First-principles data

[r²SCAN] Cs5CuBi2 (space group R-3m): density = 5.07 g/cc, decomposition energy ΔE_d (compound minus competing phases) = 20 meV/atom, atomization energy per atom = 1.91 eV/atom
[r²SCAN] PaPt₂Sn₂ (space group #11): density = 12.95 g/cc, decomposition energy ΔE_d (compound minus competing phases) = 139 meV/atom, atomization energy per atom = 5.48 eV/atom, electronic density of states at the Fermi level N(E_F) = 0.61 per eV per atom
[r²SCAN] Cs₅AuSn₄ (space group #2): density = 4.50 g/cc, decomposition energy ΔE_d (compound minus competing phases) = 27 meV/atom, atomization energy per atom = 2.37 eV/atom
[r2SCAN+rVV10] Cs5SeI3 (space group P63/mcm): density = 3.93 g/cc, decomposition energy ΔE_d (compound minus competing phases) = 87 meV/atom, atomization energy per atom = 2.77 eV/atom
[r²SCAN] Mn₅VO₈ (space group #216): density = 4.90 g/cc, decomposition energy ΔE_d (compound minus competing phases) = 84 meV/atom, atomization energy per atom = 5.21 eV/atom, electronic density of states at the Fermi level N(E_F) = 0.67 per eV per atom
[r2SCAN+U] Ba₄MnO₅ (space group #36): density = 5.74 g/cc, decomposition energy ΔE_d (compound minus competing phases) = 57 meV/atom
[r²SCAN] NaMg2GaS4 (space group I-4): density = 2.44 g/cc, decomposition energy ΔE_d (compound minus competing phases) = 66 meV/atom, atomization energy per atom = 3.73 eV/atom
[PBEsol] NaFeO3 (space group R-3): density = 3.86 g/cc
[r²SCAN] Eu₂MoO₄S₂ (space group #121): density = 4.92 g/cc, decomposition energy ΔE_d (compound minus competing phases) = 204 meV/atom, atomization energy per atom = 5.25 eV/atom, electronic density of states at the Fermi level N(E_F) = 0.42 per eV per atom
[r²SCAN] LiCo2Mn3O8 (space group Cm): density = 5.00 g/cc, decomposition energy ΔE_d (compound minus competing phases) = 24 meV/atom, atomization energy per atom = 4.96 eV/atom
[r²SCAN] montroseite vanadium(III) oxyhydroxide: density = 3.99 g/cc, decomposition energy ΔE_d (compound minus competing phases) = -15 meV/atom, atomization energy per atom = 5.24 eV/atom; vs observed: density 4 g/cm³ (montroseite)
[PBEsol] SrNi2GeP (space group P4/nmm): density = 6.31 g/cc, electronic density of states at the Fermi level N(E_F) = 0.67 per eV per atom